Computed values

r²SCAN predicts that NaPd3H2 (I4/mmm) has a density of 8.35 g/cm³, an energy above competing phases of 39 meV/atom, a cohesive energy of 3.17 eV/atom and a states at Fermi level of 0.43 per eV per atom.
r2SCAN, at 300 K with vibrations gives Tl2Ba2O3 (I213) a volume at 300 K with vibrations by r2SCAN of 21.54 Å³ per atom.
r²SCAN gives Nb2BAs (R3m) a volume of 14.9 Å³/atom.
HSE06 predicts that NaCuTiS3 (Pnma) has a computed least direct gap of 0.95 eV.